Si(100)-(2×1), with one H on each dimer atom, surface Si atom (bonded to 3 Si, and to Hf of the adsorbate; 0.1 Å above the adsorbate-free surface's top heavy atom) beside the adsorbed product of the step Si-H* + HfI4 → Si-HfI3* + HI, coverage 0.85 per nm²; PBEsol ΔSCF on r²SCAN+rVV10 geometries (remark: its lab check passed, but had no case like this; the product may have lower forms); Si 2p3/2 XPS binding energy referred to the vacuum level of the surface before adsorption and calibrated to a single measured peak 103.78 eV; Si 2p3/2 CLS relative to the substrate component -0.21 eV